Computed values

At the DFT (r2SCAN) level, an O atom (bonded to 1 In, 1 Ga and 2 Zn; 3.68 Å from the defect) at an O vacancy holding two H (charge +2; as one H on metal and a hydroxyl; the missing O was bonded to 1 Ga and 2 Zn; nearest metals Ga at 1.9 Å, Zn at 2.0 Å, Zn at 2.5 Å, Ga at 3.3 Å and Zn at 3.4 Å) in amorphous In-Ga-Zn oxide (In:Ga:Zn = 1:1:2) (remark: not checked against measurements; a learned potential made the glass; without the cell's charged background, about 0.2 eV higher per unit of positive charge; with the core hole its sign may differ) shows an initial-state O 1s binding-energy shift (relative to its element's mean in the defect-free film) of -0.28 eV and an initial-state O 1s binding-energy shift (relative to the same atom without the defect) of 0.04 eV.
According to r2SCAN molecular dynamics, the recoil ejection of Hf from the surface of S-substituted monoclinic HfO₂(1̄11) (0.8 S/nm² on O sites, starting from the bare surface) (kick along the outward normal to the Hf atom, which has 5 Hf-O and 1 Hf-S bonds to the surface and lies 1.13 Å below the highest atom, 1.31 nm² cell at 0 K, one trajectory after a recoil of 17.93 eV, the departing fragment being the kicked atoms with any ligands that hung on them, less any that have broken away) has a kinetic energy of the departing fragment along the normal (at 13.46 fs) of 15.80 eV, a kinetic energy of the departing fragment along the normal (at 24.7 fs) of 13.45 eV, a kinetic energy of the departing fragment along the normal (at 39.48 fs) of 10.83 eV, a kinetic energy of the departing fragment along the normal (at 53.08 fs) of 8.84 eV, a kinetic energy of the departing fragment along the normal (at 70.91 fs) of 5.96 eV and a kinetic energy of the departing fragment along the normal (at 94.83 fs) of 3.11 eV.
According to LAK on r2SCAN geometries, a Ga atom (bonded to 4 O at 1.85 to 1.88 Å) (the lower in coupling of 2 such) in non-crystalline In-Ga oxide of metal composition In:Ga = 1:2 (quenched structure 3, no defects) (remark: such values missed their lab check; a learned potential made the glass) has a quadrupole coupling C_Q of ⁷¹Ga of -22.4 MHz.
At the RPBE+D4 level, Th diffusion along the coincidence interface of Ir(111) with two sheets of graphene (supercell with 13:16 surface unit cells, rotation angle 13.9°, in-plane strains in graphene of -0.5% and -0.5%) (remark: the same calculation in r2SCAN missed its lab check; an idealized interface; its electronic state is unsure; its dispersion energy is unsure) shows an energy of the substitutional Th above the most stable state of Th there of 0.00 eV, an energy of the pair of substitutional Th and a vacancy on Ir sites above the most stable state of Th there of 1.87 eV and an energy of the Th interstitial or interstitialcy above the most stable state of Th there of 1.51 eV.